DFT results

At the DD-r²SCANH with spin-orbit coupling level, cubic cesium auride (CsAu) (space group Fm-3m) shows an Eg^dir − Eg (DD-r2SCANH) of 0.00 eV. At the DD-r²SCANH with spin-orbit coupling level, ZnCo2O4 (space group Fd-3m) shows an Eg^dir − Eg (DD-r2SCANH) of 0.04 eV. At the DD-r²SCANH with spin-orbit coupling level, Cs2Al2OSe3 (space group P-1) shows an Eg^dir − Eg (DD-r2SCANH) of 0.00 eV. According to DD-r²SCANH with spin-orbit coupling, trigonal GaAlF6 (gallium aluminum fluoride) (space group P312) has an Eg^dir − Eg (DD-r2SCANH) of 0.06 eV.